Formula & Symmetry & Case & Theory & Result \\
\hline
(110) tetragonal Hf$_{5}$Rh$_{4}$Cu surface & P4/mmm & 4.6 Å film & HISS & E$_{vac}$ − E$_{F}$ 3.97 eV \\
cubic TiCr$_{2}$ & Fd-3m & Ga$_{Ti}$ center, 1 in 8 & r²SCAN & lattice parameter a 6.807 Å; mean distance between the dopant and its 16 nearest neighbours 2.849 Å; lattice volume change on a per-atom basis -0.731 % \\
Ge3STe2 & P1 & neutral Te vacancy (site 2 of 4), 48-atom cell & HSE & calculated maximum gap around the Fermi energy 0.366 eV; calculated HOMO-LUMO energy gap ΔE$_{HL}$ 0.000 eV \\
GaB2P2Sb & P3m1 & (11-20) surface, 9.0 Å film & HSE & electron affinity 4.28 eV \\